Within r2SCAN on r2SCAN+rVV10 geometries, a surface N atom (bonded to 2 H, and to Mo of the adsorbate; donating 2 H bonds to N; 1.0 Å above the adsorbate-free surface's top heavy atom) beside reacted MoF6 (split into F5H2MoN (with NH2 from the slab, with no bond to the surface) and F (on Si)) on β-Si3N4(0001) with 6.0 NH2 and 6.0 NH per nm² (coverage 0.67 per nm²) (remark: other products may be lower; less sure, as electrons probably drifted into a level that the hole pulls down) is found to have a Bader charge on N in the core-hole state, including the charge of the hole of -1.23 e.